Computed values

baddeleyite (O2Zr), H interstitial paired with a H interstitial, charge -1, spin 1/2, about C1 symmetry, nucleus: Zr with 7 O at 2.04 to 2.31 Å, 4.01 Å from the atom with the most spin
functional: HSE
remark: hardly checked against measurements for such a metal; this charge is never the stable one; the orbital term is left out, and may be large; the isotropic part lacks core polarization
axial ⁹¹Zr hyperfine coupling b (A∥ = a + 2b): 0.72 MHz

monoclinic HfO4Zr [Pc], Hf-site Cu, polar orthorhombic phase, Hf and Zr in alternate (001) planes, charge -1, spin 1, about C1 symmetry, nucleus: Zr with 7 O at 2.04 to 2.28 Å, 3.5 Å from the atom with the most spin
functional: HSE
remark: hardly checked against measurements for such a metal; the isotropic part lacks core polarization
axial ⁹¹Zr hyperfine coupling b (A∥ = a + 2b): -1.45 MHz